{"formula": "diamond (space group Fd-3m) doped with 3.12 at.% substitutional aluminum on carbon sites (5.5×10²¹ atoms/cm³)", "case": "periodic charge-neutral doping, pristine r2SCAN lattice constants, SOC not included", "xc": "DFT-r2SCAN", "remark": "not checked against measurements; its carriers are neither clearly free nor bound; the valence band edge is ill-defined", "calculated mean energy of the impurity band in the gap (above the valence band edge) [eV]": 0.21, "calculated bottom of the impurity band in the gap (above the valence band edge) [eV]": -0.45, "calculated top of the impurity band in the gap (above the valence band edge) [eV]": 0.84, "filling of the impurity band in the gap [%]": 59, "share on Al of the impurity band in the gap [%]": 13, "share on Al's neighbors of the impurity band in the gap [%]": 37}
{"formula": "diamond (space group Fd-3m) doped with 3.12 at.% substitutional tellurium on carbon sites (5.5×10²¹ atoms/cm³)", "case": "neutral dopants in a periodic supercell, lattice constants fixed at the undoped r2SCAN values, 3m site symmetry, without SOC", "xc": "LAK on r2SCAN geometries", "remark": "not checked against measurements; another form is close in energy, and other methods may prefer it; its carriers are neither clearly free nor bound", "calculated mean energy of the impurity band in the gap (above the valence band edge) [eV]": 3.84, "calculated bottom of the impurity band in the gap (above the valence band edge) [eV]": 3.15, "calculated top of the impurity band in the gap (above the valence band edge) [eV]": 4.14, "filling of the impurity band in the gap [%]": 99, "share on Te of the impurity band in the gap [%]": 36, "share on Te's neighbors of the impurity band in the gap [%]": 32}